| Formula | Case | Method | Remark | Size of the quadrupole coupling C_Q of ¹⁷O (mean over the 5 sites where it's bonded to 1 In, 1 Ga and 2 Zn) [MHz] | Mean magnitude of the ¹⁷O quadrupolar coupling constant C_Q over the 4 sites coordinated by 1 In and 3 Zn [MHz] |
|---|---|---|---|---|---|
| amorphous InGaZnO4 | O atom (of those within 4 Å) whose 1s level changes most at an O vacancy (charge 0) | HSE06 on r²SCAN geometries | such values missed their lab check; a learned potential made the glass; some sites may ionize in a larger cell; some sites include a lasting rearrangement of the glass | 2.57 | 2.78 |